Simulation summary

trigonal HfTi2Si3C6 [#157] by MACE-MPA-0 (machine-learned potential) -> atomic volume 12.1 Å³/atom
rhombohedral InGa2AlO6 [#146] by DFT-PBE -> atomic volume 10.5 Å³/atom